DFT results

- amorphous SiO₂ with 4.1 OH per 100 Å² of surface, reaction [C2H3O2]* + Hf(NO3)4 → NO3* + [C2H3O2]Hf(NO3)3 at a full inhibitor layer of acetic acid (bound by AcOH + OH* → C2H3O2* + H2O; 3.4 per nm²), less one molecule per cell,, supercell area of 1.45 nm²: r²SCAN+rVV10 (remark: one patch of a glass that a learned potential made; the slab has a lower form) Bader charge of the reacting Si atom at the transition state 3.33 e, Bader charge of the reacting Hf atom at the transition state 2.71 e
- a-Si₃N₄ with 4.3 NH₂/nm² and 4.3 NH/nm², reaction RuCpEt(CO)2 → RuC9H10O2* (in which the surface's Si-N bond parts; RuCpEt(CO)2 = dicarbonyl(cyclopentadienyl)(ethyl)ruthenium) at a full inhibitor layer of acetic acid (bound by AcOH + NH2* → C2H3O2* + NH3; 4.3 per nm²), less one molecule per cell,, supercell area of 1.16 nm²: r²SCAN+rVV10 (remark: one patch of a glass that a learned potential made; the slab has a lower form) Bader charge of the reacting Si atom at the transition state 3.18 e, Bader charge of the reacting N atom at the transition state -1.65 e, Bader charge of the reacting C atom at the transition state 0.99 e, Bader charge of the reacting O atom at the transition state -1.29 e